Calculated properties

| Formula | Symmetry | Case | Functional | Remark | Result |
|---|---|---|---|---|---|
| SrNi₂As₂ | #139 | - | DFT (r2SCAN) | - | density of states within about 0.2 eV of the Fermi level 0.617 states/eV per atom |
| CaAlF6 | Fm-3m | +1.5% uniaxial strain along [111] | DFT (LDA) | - | density of states within about 0.2 eV of the Fermi level 1.272 states/eV per atom; energy relative to the unstrained cell 0.154 meV/atom; uniaxial stress, positive in tension 0.231 GPa |
| Nb₂TiMo₄ | #160 | - | DFT (r2SCAN) | - | density of states within about 0.2 eV of the Fermi level 0.771 states/eV per atom |
| HfRu₄Pt | #216 | - | LAK | - | density of states within about 0.2 eV of the Fermi level 1.509 states/eV per atom |
| SrRuZn | #187 | - | AM05 | - | density of states within about 0.2 eV of the Fermi level 0.812 states/eV per atom; mean Fermi velocity 3.356 10⁵ m/s |
| ZrFe₄Au | #216 | -1.5% biaxial strain in (001), no Poisson relaxation | HISS | - | density of states within about 0.2 eV of the Fermi level 0.413 states/eV per atom; spin polarisation near the Fermi level 13.69 %; largest spin moment on one atom 3.070 μB; energy relative to the unstrained cell 6.260 meV/atom; mean in-plane stress, positive in tension -4.798 GPa |
| Hf₂Ge | #140 | biaxially strained by -3% in the (001) plane | HISS | - | density of states within about 0.2 eV of the Fermi level 0.301 states/eV per atom; energy relative to the unstrained cell 31.82 meV/atom; mean in-plane stress, positive in tension -9.468 GPa |
| La₃YO | #221 | P = 1.5 GPa | AM05+SOC | - | density of states within about 0.2 eV of the Fermi level 0.865 states/eV per atom |
| Y₃Au₂Ga | #123 | uniaxially strained by +1.5% along [100] | DFT (LDA) | - | density of states within about 0.2 eV of the Fermi level 0.617 states/eV per atom; energy relative to the unstrained cell 1.174 meV/atom; uniaxial stress, positive in tension 1.059 GPa |
| ordered Mo₀.₂₅W₀.₇₅ | #71 | +2% biaxial strain in (010), no Poisson relaxation | DFT-PBEsol | - | density of states within about 0.2 eV of the Fermi level 0.500 states/eV per atom; mean Fermi velocity 7.038 10⁵ m/s; energy relative to the unstrained cell 26.37 meV/atom; mean in-plane stress, positive in tension 12.93 GPa |
| RhSn2 | Fm-3m | - | hybrid DFT (HSE06) | - | density of states within about 0.2 eV of the Fermi level 0.316 states/eV per atom; mean Fermi velocity 9.899 10⁵ m/s; shear modulus (Hill average) 34.10 GPa; Young's modulus (Hill average) 93.30 GPa; elastic constant C11 168.6 GPa; elastic constant C12 92.70 GPa |
| Hf₄BN | #65 | - | mBEEF | - | density of states within about 0.2 eV of the Fermi level 0.544 states/eV per atom |
| Si3CGe2 | I-4m2 | -3.6% uniaxial strain along [110], other dimensions held | DFT (LDA) | - | density of states within about 0.2 eV of the Fermi level 0.094 states/eV per atom; energy relative to the unstrained cell 12.45 meV/atom; uniaxial stress, positive in tension -6.637 GPa |
| VAu | P4/nmm | on the lattice of TiAu | DFT-PBEsol | - | density of states within about 0.2 eV of the Fermi level 1.070 states/eV per atom; mean Fermi velocity 2.452 10⁵ m/s; spin polarisation near the Fermi level 14.08 %; largest spin moment on one atom 0.572 μB |
| TaNiSi | #216 | - | DFT (LDA) | - | density of states within about 0.2 eV of the Fermi level 0.730 states/eV per atom; mean Fermi velocity 3.880 10⁵ m/s |
| Ti₂AgCu | #99 | lattice parameters set to Hf₂AgCu values | r2SCAN+SOC | - | density of states within about 0.2 eV of the Fermi level 0.662 states/eV per atom; mean Fermi velocity 3.336 10⁵ m/s |
| ZnAsTe | #31 | - | SG4 | - | density of states within about 0.2 eV of the Fermi level 0.380 states/eV per atom |
| ordered W₀.₇₅Mo₀.₂₅C | #38 | - | DFT-PBEsol | - | density of states within about 0.2 eV of the Fermi level 0.166 states/eV per atom; shear modulus (Hill average) 286.2 GPa; Young's modulus (Hill average) 693.2 GPa; Poisson's ratio (Hill average) 0.211; longitudinal speed of sound in a polycrystal 7.451 km/s; transverse speed of sound in a polycrystal 4.509 km/s |
| Sr₂RhZn | #38 | - | DFT-PBEsol | - | density of states within about 0.2 eV of the Fermi level 0.529 states/eV per atom; mean Fermi velocity 4.123 10⁵ m/s; shear modulus (Hill average) 18.75 GPa; Young's modulus (Hill average) 47.43 GPa; Drude plasma energy (mean over directions) 3.414 eV; resistivity times mean free path, ρλ (mean over directions) 21.84 10⁻¹⁶ Ω m² |
| Al₂AuZn₃ | #166 | - | LAK | - | density of states within about 0.2 eV of the Fermi level 0.310 states/eV per atom |
| La2InSn3Al4 | Amm2 | - | DFT (r2SCAN) | doubtful: it relaxed to a cell whose proportions differ from the given one's by over 8% | density of states within about 0.2 eV of the Fermi level 0.423 states/eV per atom |
| SrIr2As2 | I4/mmm | on the lattice of SrNi2As2 | WC | - | density of states within about 0.2 eV of the Fermi level 0.527 states/eV per atom |
| Heusler TiRu₂Sn | - | - | WC | - | density of states within about 0.2 eV of the Fermi level 0.174 states/eV per atom; mean Fermi velocity 2.018 10⁵ m/s |
| LiBaGaBi₂ | #119 | - | DFT (r2SCAN) | - | density of states within about 0.2 eV of the Fermi level 0.083 states/eV per atom |
| Ag₃CeBi₂ | #164 | - | hybrid DFT (HSE06) | - | density of states within about 0.2 eV of the Fermi level 0.020 states/eV per atom; spin polarisation near the Fermi level -11.83 %; largest spin moment on one atom 1.014 μB |
| NbPt₂Al₃ | #123 | - | hybrid DFT (HSE06) | - | density of states within about 0.2 eV of the Fermi level 0.307 states/eV per atom |
| Fe3GaN | Pm-3m | - | SCAN | - | density of states within about 0.2 eV of the Fermi level 0.666 states/eV per atom |
| Ta₂Nb₂CN | #156 | biaxially strained by +1% in the (11-20) plane | HSE12s+SOC | - | density of states within about 0.2 eV of the Fermi level 0.328 states/eV per atom; energy relative to the unstrained cell 4.574 meV/atom; mean in-plane stress, positive in tension 5.351 GPa |
| FeB-type titanium monosilicide | #62 | - | r2SCAN-L | - | density of states within about 0.2 eV of the Fermi level 0.302 states/eV per atom |
| SrGa₂Bi | #123 | lattice parameters set to SrSn₂Bi values | DFT (r2SCAN) | - | density of states within about 0.2 eV of the Fermi level 0.391 states/eV per atom |
| MgRh₂Ga | #225 | - | AM05 | - | density of states within about 0.2 eV of the Fermi level 0.297 states/eV per atom; mean Fermi velocity 7.584 10⁵ m/s |
| ZrNbSn | #139 | +3% biaxial strain in (110), no Poisson relaxation | DFT-PBEsol | - | density of states within about 0.2 eV of the Fermi level 0.609 states/eV per atom; energy relative to the unstrained cell 37.92 meV/atom; mean in-plane stress, positive in tension 9.034 GPa |